{"formula": "Zr2Rh", "sg": "I4/mmm", "xc": "LDA", "density of states within about 0.4 eV of the Fermi level [states/eV per atom]": 0.850}
{"formula": "tetragonal TaNbAu8Ag2 intermetallic", "sg": "P4/mmm", "case": "1 + 1 superlattice", "xc": "HSE06", "density of states within about 0.4 eV of the Fermi level [states/eV per atom]": 0.374}
{"formula": "orthorhombic ZrRhPdAg intermetallic", "sg": "Pmmm", "xc": "SCAN", "density of states within about 0.4 eV of the Fermi level [states/eV per atom]": 0.278}
{"formula": "φ-AgIn2", "sg": "I4/mcm", "xc": "HSE12s", "density of states within about 0.4 eV of the Fermi level [states/eV per atom]": 0.349}
{"formula": "tetragonal YGe2 (yttrium germanide)", "sg": "I4_1/amd", "xc": "mBEEF", "density of states within about 0.4 eV of the Fermi level [states/eV per atom]": 0.347}
{"formula": "rhombohedral Ni5CuSb2 (nickel copper antimonide)", "sg": "R-3m", "xc": "r2SCAN", "density of states within about 0.4 eV of the Fermi level [states/eV per atom]": 0.573}
{"formula": "FeCoC", "sg": "P21212", "case": "2 + 2 superlattice", "xc": "PBEsol", "density of states within about 0.4 eV of the Fermi level [states/eV per atom]": 0.985, "spin polarisation near the Fermi level [%]": -39.49, "largest spin moment on one atom [μB]": 1.356}
{"formula": "orthorhombic HfZrGe2 (hafnium zirconium germanide)", "sg": "Pmc2_1", "case": "2 + 2 superlattice", "xc": "r2SCAN", "density of states within about 0.4 eV of the Fermi level [states/eV per atom]": 0.281}
{"formula": "CrB-type YSi", "sg": "Cmcm", "xc": "LDA", "density of states within about 0.4 eV of the Fermi level [states/eV per atom]": 0.562}
{"formula": "Na2TiAlTe4", "sg": "P-3m1", "case": "2 + 2 superlattice", "xc": "r2SCAN", "density of states within about 0.4 eV of the Fermi level [states/eV per atom]": 0.306, "spin polarisation near the Fermi level [%]": 87.45, "largest spin moment on one atom [μB]": 0.935}
{"formula": "cubic NbCd3 intermetallic", "sg": "Pm-3m", "xc": "vdW-DF-cx", "density of states within about 0.4 eV of the Fermi level [states/eV per atom]": 0.481}
{"formula": "FeCoGaGe", "sg": "P4/mmm", "case": "2 + 2 superlattice", "xc": "r2SCAN", "density of states within about 0.4 eV of the Fermi level [states/eV per atom]": 0.681, "spin polarisation near the Fermi level [%]": -35.86, "largest spin moment on one atom [μB]": 1.825}
{"formula": "Y5P", "sg": "R-3m", "xc": "r2SCAN", "density of states within about 0.4 eV of the Fermi level [states/eV per atom]": 1.226}
{"formula": "hexagonal HfZr6In intermetallic", "sg": "P-6m2", "xc": "mBEEF", "density of states within about 0.4 eV of the Fermi level [states/eV per atom]": 0.958}
{"formula": "Ti2Cu5Ni5", "sg": "Pmma", "case": "2 + 2 superlattice", "xc": "HSE06", "density of states within about 0.4 eV of the Fermi level [states/eV per atom]": 0.338}
{"formula": "Ti2CdAu", "sg": "Pmm2", "case": "3 + 3 superlattice", "xc": "BLYP", "density of states within about 0.4 eV of the Fermi level [states/eV per atom]": 0.842}